crystal  space group  case  method  EC − ED [eV]  EA − EV [eV]  ionization energy of the deepest defect level, measured from the nearer band edge [eV]
ZnMgO₂  P3m1, No. 156  Cu_Zn  r2SCAN, against HSE06's band edges  2.45  2.96  1.08